Calculated properties

1. bare Ir(111) slab, surface Ir atom (bonded to 9 Ir, and to F of the adsorbate; level with the adsorbate-free surface's top heavy atom; one of 2 alike) beside intact adsorbed TiF4, 0.98 nm⁻² coverage: r2SCAN on r2SCAN+rVV10 geometries ground-state q_Bader(Ir) 0.17 e, net Bader charge of the core-ionized iridium atom, core-hole charge included 0.00 e